First-principles data

Bi2PdSe4O12 [P2_1/c] by r2SCAN => C44 36.6 GPa, C55 20.3 GPa, C66 21.2 GPa, C15 -9.6 GPa, C25 3.7 GPa, C35 6.7 GPa
BaCu2Ge3O9·H2O [Cmcm] by r2SCAN+U => E_hull 0.0 meV per atom, calculated density 5.11 g/cm³
Mo2GeC [P6_3/mmc] by r2SCAN => interband imaginary permittivity ε″ at 0.5 eV 100, interband imaginary permittivity ε″ at 0.75 eV 38, interband imaginary permittivity ε″ at 1 eV 28, interband imaginary permittivity ε″ at 1.25 eV 30, interband imaginary permittivity ε″ at 1.5 eV 28, interband imaginary permittivity ε″ at 2 eV 22
In2Sc6C [Fm-3m] by r2SCAN => wavelength of the dip in R(λ) 480 nm, reflectance at the dip minimum 40 %
Rb2Bi(ClO4)5 [P-1] by r2SCAN => C11 19.3 GPa, C12 10.4 GPa, C13 11.3 GPa, C22 28.0 GPa, C23 10.9 GPa, C33 29.0 GPa
Fe2KI8 [C2/m] by HSE06 => theoretical E_g 1.27 eV
CoLa2CaSr [P4/mmm] by r2SCAN => n(La 5d) per atom summed over filled states 2.5, band center ε_5d − E_F of occupied La states -1.33 eV, n(La 4f) per atom summed over filled states 0.2, band center ε_4f − E_F of occupied La states -1.16 eV, n(Co 3d) per atom summed over filled states 8.0, band center ε_3d − E_F of occupied Co states -1.58 eV
USr2Rb2S6 [C2/m] by r2SCAN+rVV10 => energy separation between the two highest valence bands 0.20 eV
Ga3Ag3Mg2 [Pmmm] by r2SCAN => hyperbolic spectral bandwidth Δ(ħω) 0.00 eV, ⟨ε_2^inter⟩ (800–2500 nm) 50
C19H16ClNO2 [P-1] by r2SCAN+rVV10 => n(C 2p) per atom summed over filled states 2.8, DOS-weighted average of E − E_VBM over occupied C 2p states -4.66 eV, n(H 1s) per atom summed over filled states 0.7, DOS-weighted average of E − E_VBM over occupied H 1s states -5.19 eV, n(O 2p) per atom summed over filled states 4.5, DOS-weighted average of E − E_VBM over occupied O 2p states -3.98 eV
Ga3Co2Zr3 [Cmcm] by r2SCAN => magnetic moment per atom 0.00 Bohr magnetons per atom
K5InMo4O16 [C2/c] by r2SCAN => n(Mo 4d) per atom summed over filled states 3.4, DOS-weighted average of E − E_VBM over occupied Mo 4d states -3.34 eV, n(O 2p) per atom summed over filled states 4.8, DOS-weighted average of E − E_VBM over occupied O 2p states -1.68 eV
C6H2BrClI2 [P2_1] by r2SCAN+rVV10 => DOS-weighted average of E − E_VBM over occupied Br 4p states -2.68 eV, n(Cl 3p) per atom summed over filled states 5.1, DOS-weighted average of E − E_VBM over occupied Cl 3p states -3.46 eV
VAlCe3S7 [P6_3] by r2SCAN => electron effective mass m_n* (density of states) 41 m_0, effective density of states in the conduction band at 300 K 6.6e+21 per cm³, E(next same-spin CB) − E(lowest CB) 0.00 eV, m_h* (DOS) 32 m_0, N_v at 300 K 4.5e+21 per cm³, ΔE to next VB (same spin) 0.00 eV
Ni10MgP3 [Fm-3m] by r2SCAN => ε_1 at 633 nm -6.2, imaginary part of the dielectric function at 633 nm 18
BiYO2I2 [P4mm] by r2SCAN+rVV10 => nearest-neighbour Y–O distance 2.25 Å, nearest-neighbour Bi–O distance 2.33 Å, nearest-neighbour Y–I distance 3.36 Å, nearest-neighbour Bi–I distance 3.37 Å
CdBF4I [C2/m] by r2SCAN+rVV10 => avg. Bader vol. (Cd) 18.5 Å³, avg. Bader vol. (B) 1.0 Å³, avg. Bader vol. (I) 47.7 Å³, avg. Bader vol. (F) 15.4 Å³
MoFeSr2O6 [P2_1/c] by r2SCAN+U => electron effective mass m_n* (density of states) 1.5 m_0, effective density of states in the conduction band at 300 K 4.8e+19 per cm³, E(next same-spin CB) − E(lowest CB) 0.00 eV, energy separation to the opposite-spin conduction band minimum 1.39 eV, hole effective mass m_p* 2.1 m_0, m_h* (DOS) 1.8 m_0
InSrBa [I4mm] by r2SCAN => DOS at E_F 0.58 per eV per atom
Ba5Pt [Cm] by r2SCAN => plasma frequency 0.90 eV, square root of the mean-square Fermi velocity 1.56 ×10⁵ m/s, interconnect figure of merit ρλ 109 ×10⁻¹⁶ Ω m², lowest plasma frequency ω_p 0.71 eV, maximum plasma frequency 1.05 eV, product of bulk resistivity and mean free path (ρ_0λ) along the optimal axis 86.8 ×10⁻¹⁶ Ω m²
Pu3NaCs4O12 [Im-3m] by HSE06 => theoretical E_g 2.24 eV
Fe4TaHf5 [P4/mmm] by r2SCAN => avg. Bader vol. (Hf) 14.4 Å³, avg. Bader vol. (Ta) 23.2 Å³, avg. Bader vol. (Fe) 17.2 Å³
Tl3VSe2S2 [Fmm2] by HSE06 => theoretical E_g 2.05 eV
PbTlKS2 [C2/m] by r2SCAN+rVV10 shifted to the HSE06 gap => refractive index (589 nm, 5° from c) 3.03, refractive index at 589 nm for light polarized along b 3.18, n(589 nm) nearly ⊥ bc 3.18
AgBr5 [P2_1/m] by r2SCAN+rVV10 => conduction-band effective mass 1.70 m_0
Ce2GeNbN5 [Cmc2_1] by r2SCAN => formation energy from the elements -1.20 eV/atom
C6H10S [C2/c] by r2SCAN+rVV10 => formation energy from the elements -0.02 eV/atom
AlCu2LaS4 [I222] by r2SCAN => theoretical minimum direct band gap 0.83 eV
AlNaAsH [P6_3mc] by r2SCAN + spin-orbit coupling => bandgap (r2SCAN, SOC included) 2.40 eV
Be4H7Cl [Pmn2_1] by r2SCAN => hole eff. mass (b direction) 1.9 m_0, hole effective mass along the a axis 7.3 m_0, hole effective mass along the c axis 20 m_0
ZnCuF6 [P-31c] by HSE06 => max. abs. magnetic moment per Cu atom (within atomic spheres) 1.07 μB, max. abs. magnetic moment per Zn atom (within atomic spheres) 0.14 μB
Cs7Au5O2 [Immm] by HSE06 => theoretical minimum direct band gap 1.87 eV, theoretical SOC-corrected band gap 1.71 eV, theoretical smallest direct gap including spin–orbit coupling (SOC) 1.77 eV